DFT results

| compound | space group | functional | volumetric mass density [g/cm^3] | average distance from each atom to its closest neighbor [Å] | a-axis length [Å] | length of lattice vector b [Å] | c [Å] | β (conventional cell) [degrees] |
|---|---|---|---|---|---|---|---|---|
| Y$_{6}$P$_{2}$Sb$_{3}$As | Cm | r²SCAN | 5.397 | 2.931 | 22.04 | 4.200 | 7.292 | 109.3 |